r2SCAN ΔSCF on r2SCAN+rVV10 geometries gives a surface Zr atom (bonded to 6 O, and to Cl of the adsorbate; 1.4 Å below the adsorbate-free surface's top heavy atom) beside intact adsorbed SiMe3Cl on pristine monoclinic ZrO2(-111) (coverage 0.75 per nm²) (remark: its lab check passed, but had no case like this; at best metastable, as a reacted form is lower; less sure for a transition metal in a compound) an E_B(Zr 3d5/2) − E_B(substrate Zr 3d5/2) of 0.11 eV, an initial-state component of the Zr 3d5/2 binding energy shift with respect to the substrate line of 0.08 eV and a Zr 3d5/2 final-state shift vs. the substrate line of 0.03 eV. r2SCAN ΔSCF on r2SCAN+rVV10 geometries gives a Zr atom (in Cl3H2HfO3Zr; bonded to 3 O, and to 2 O of the surface) of the adsorbed product of the step Zr-O-H* + HfCl4 → Zr-O-HfCl3* + HCl (earlier: ZrCl4 binds at O-H and loses Cl as HCl, then H2O replaces the grafted group's Cl with OH, releasing HCl (three times)) on hydroxylated α-cristobalite SiO2(101) (single silanols, 4.9 OH/nm²) (coverage 0.61 per nm²) (remark: not checked against measurements; the product may have lower forms; less sure for a transition metal in a compound) a Zr 3d5/2 binding energy shift relative to Zr bonded to 4 Cl in gas-phase ZrCl4 of -0.86 eV, a Zr 3d5/2 binding-energy shift excluding final-state relaxation, relative to Zr coordinated to 4 Cl in gaseous ZrCl4 of -0.58 eV and a final-state component ΔE_final of the Zr 3d5/2 shift from Zr bonded to 4 Cl in ZrCl4 gas of -0.28 eV. PBEsol ΔSCF on r2SCAN+rVV10 geometries gives a Zr atom (in C9H17N2Zr; bonded to 2 N and 5 C, and to N of the surface) of the adsorbed product of the step N-H* + ZrCp(NMe2)3 → N-Zr(C5H5)(NMe2)2* + HNMe2 on NH2- and NH-covered beta-phase Si3N4(0001) (6.0 and 6.0 per nm², respectively) (coverage 0.67 per nm²) (remark: not checked against measurements; the product may have lower forms; less sure for a transition metal in a compound) a core-level Zr 3d5/2 binding-energy shift (relative to Zr bonded to 3 N and 5 C in gaseous ZrCp(NMe2)3) of -0.83 eV. PBEsol ΔSCF on r2SCAN+rVV10 geometries predicts that a Zr atom (bonded to 4 Cl, and to F and O of the surface) of intact adsorbed ZrCl4 on amorphous Al2O3 surface with F at an areal density of 7.2 atoms/nm² (coverage 0.90 per nm²) (remark: not checked against measurements; one small patch, and a learned potential made the glass; the surface is metastable, as it has a lower form; a bond of the surface opens; less sure for a transition metal in a compound) has a Zr 3d5/2 binding energy shift relative to Zr bonded to 4 Cl in gas-phase ZrCl4 of -0.59 eV.